DFT results

Calculations on Al in place of Hf at the 180° domain wall on (100) in polar orthorhombic (Pca21) Hf0.5Zr0.5O2 (with the tetragonal pattern kept and the polar layers in register, cations ordered in planes that alternate along c, charge -1, defect at (0, 0, 0) of the non-polar parent's cell, one defect per 51 Å² of wall) with r²SCAN+rVV10 (remark: not checked against measurements; the two domains differ here, though by symmetry they shouldn't; uncorrected for its images' field, which can attract the wall) yield an absolute difference in defect energy between the two domains of 0.033 eV.

With LDA on r²SCAN+rVV10 geometries, we obtain for substitutional Y on the Hf site with a paired O vacancy at the 180° domain boundary on the (100) plane in polar Pca2₁ HfO<sub>2</sub> (for a complex in the +1 charge state at (0.5, 0, 0.5) and (0.25, -0.25, 0.75) of the nonpolar parent cell, one per 51 Å² of wall, 3-fold oxygen site, tetragonal distortion unreversed, polar layers in registry) (remark: not checked against measurements; uncorrected for its images' field, which can attract the wall) an absolute difference in defect energy between the two domains of 0.174 eV.

Calculations on an O-site vacancy at the (100)-plane 180° domain wall in Pca2₁ orthorhombic Hf<sub>0.5</sub>Zr<sub>0.5</sub>O<sub>2</sub> (DW with tetragonal motif retained and polar layers lined up, [001] layered cation order, net defect charge +2 e, frac. coords (0.25, 0.25, 0.25) in the nonpolar parent, O site (CN 4), 51 Å² of DW per defect) with PBEsol on r²SCAN+rVV10 geometries (remark: not checked against measurements; the periodic cell distorts the wall's potential step; uncorrected for its images' field, which can attract the wall) yield an absolute difference in defect energy between the two domains of 0.051 eV.

Calculations on a vacancy of O at the head-to-tail 90° domain wall on (011) in polar orthorhombic (Pca21) HfO2 (a twin that exchanges b and c, by the operation (a,c,b), charge 0, defect at (0.25, 0.75, 0.75) of the non-polar parent's cell, 3-fold O site, one defect per 74 Å² of wall) with HSE06 on r²SCAN+rVV10 geometries (remark: not checked against measurements) yield an absolute difference in defect energy between the two domains of 0.000 eV.

Calculations on substitutional La on the Hf site with a paired O vacancy at the 180° domain boundary on the (100) plane in polar Pca2₁ Hf<sub>0.5</sub>Zr<sub>0.5</sub>O<sub>2</sub> (tetragonal distortion pattern retained, polar layers in registry, alternating cation planes along [001], q = +1, defect pair at fractional coordinates (0, 0, 0) and (0.25, -0.25, 0.25) of the nonpolar parent, 3-coordinate O site, 51 Å² of wall per pair) with r²SCAN+rVV10 (remark: not checked against measurements; the defect changes its form as the wall passes; the defect's form is only metastable; uncorrected for its images' field, which can attract the wall) yield an absolute difference in defect energy between the two domains of 0.516 eV.

Calculations on the O vacancy paired with Al replacing Hf at a head-to-tail 90° domain wall parallel to (011) in the ferroelectric o-phase (Pca21) of HfO<sub>2</sub> (a twin that exchanges b and c, by the operation (a,c,b), charge +1, defect at (0, 0, 0) and (0.25, -0.25, -0.25) of the non-polar parent's cell, 3-fold O site, one defect per 74 Å² of wall) with r²SCAN+rVV10 (remark: not checked against measurements; the periodic cell distorts the wall's potential step; uncorrected for its images' field, which can attract the wall) yield an absolute difference in defect energy between the two domains of 0.000 eV.

With HSE06 on r²SCAN+rVV10 geometries, we obtain for substitutional Y on the Hf site with a paired O vacancy at the 180° domain boundary on the (100) plane in polar Pca2₁ Hf<sub>0.5</sub>Zr<sub>0.5</sub>O<sub>2</sub> (tetragonal pattern flipped across the wall, polar layers lined up, alternating cation planes stacked along c, complex in the +1 charge state occupying (0, 0, 0) and (-0.25, -0.25, -0.25) of the nonpolar parent structure, 3-coordinated oxygen site, one complex every 51 Å² of wall) (remark: not checked against measurements; uncorrected for its images' field, which can attract the wall; the defect changes its form as the wall passes) an absolute difference in defect energy between the two domains of 0.764 eV.